We ran r2SCAN on Fe1 Ge3 Pr1 (space group I4mm) and found that its N_5d(E_F) of Pr in states/(eV·Pr atom) is 0.23, its N_3d(E_F) of Fe in states/(eV·Fe atom) is 0.57, its N_4s(E_F) of Ge in states/(eV·Ge atom) is 0.037 and its N_4p(E_F) of Ge in states/(eV·Ge atom) is 0.17.

We ran r2SCAN on Ga4 Mg3 Pd4 (space group Immm) and found that its N_4d(E_F) of Pd in states/(eV·Pd atom) is 0.15, its N_4s(E_F) of Ga in states/(eV·Ga atom) is 0.096 and its N_4p(E_F) of Ga in states/(eV·Ga atom) is 0.41.

When C2 Sb1 Zr4 (space group Cmcm) is calculated with r2SCAN, the N_4d(E_F) of Zr in states/(eV·Zr atom) is 0.45, the N_2p(E_F) of C in states/(eV·C atom) is 0.062, the N_5s(E_F) of Sb in states/(eV·Sb atom) is 0.004 and the N_5p(E_F) of Sb in states/(eV·Sb atom) is 0.041.

We ran r2SCAN on Au1 Fe1 Nb2 (space group P4/mmm) and found that its N_4d(E_F) of Nb in states/(eV·Nb atom) is 1.00, its N_3d(E_F) of Fe in states/(eV·Fe atom) is 0.68 and its N_5d(E_F) of Au in states/(eV·Au atom) is 0.14.

We ran r2SCAN on Ga1 In1 Sn1 Zn1 (space group F-43m) and found that its N_5p(E_F) of Sn in states/(eV·Sn atom) is 0.39.

When Ba1 Si4 Y1 (space group Pbam) is calculated with r2SCAN, the N_5d(E_F) of Ba in states/(eV·Ba atom) is 0.38, the N_4d(E_F) of Y in states/(eV·Y atom) is 0.52 and the N_3p(E_F) of Si in states/(eV·Si atom) is 0.26.

We ran r2SCAN on In1 La1 Ni4 (space group Cmmm) and found that its N_5d(E_F) of La in states/(eV·La atom) is 0.42, its N_4f(E_F) of La in states/(eV·La atom) is 0.038, its N_3d(E_F) of Ni in states/(eV·Ni atom) is 0.50, its N_5s(E_F) of In in states/(eV·In atom) is 0.028 and its N_5p(E_F) of In in states/(eV·In atom) is 0.26.

When CuMn10N8 (space group C2/m) is calculated with r2SCAN, the N_3d(E_F) of Cu in states/(eV·Cu atom) is 0.098, the N_3d(E_F) of Mn in states/(eV·Mn atom) is 0.29 and the N_2p(E_F) of N in states/(eV·N atom) is 0.12.

When MgNi7Sb2 (space group I4/mmm) is calculated with r2SCAN, the N_3d(E_F) of Ni in states/(eV·Ni atom) is 0.79, the N_5s(E_F) of Sb in states/(eV·Sb atom) is 0.035 and the N_5p(E_F) of Sb in states/(eV·Sb atom) is 0.41.

We ran r2SCAN on Au3 Mg2 Zr1 (space group P4/mmm) and found that its N_4d(E_F) of Zr in states/(eV·Zr atom) is 1.09 and its N_5d(E_F) of Au in states/(eV·Au atom) is 0.078.

When B2 Cu1 Ni2 (space group P4/mbm) is calculated with r2SCAN, the N_3d(E_F) of Ni in states/(eV·Ni atom) is 0.40, the N_3d(E_F) of Cu in states/(eV·Cu atom) is 0.097 and the N_2p(E_F) of B in states/(eV·B atom) is 0.23.

We ran r2SCAN on Ag2 Zn1 (space group I4/mmm) and found that its N_4d(E_F) of Ag in states/(eV·Ag atom) is 0.038 and its N_3d(E_F) of Zn in states/(eV·Zn atom) is 0.005.